First-principles data

## hafnium vanadium boride Hf2VB6 in #166
WC results
remark: doubtful: it includes the strain energy of another functional's geometry
excess enthalpy over a mechanical mixture of P6/mmm HfB2 and P6/mmm VB2: 70.06 meV atom⁻¹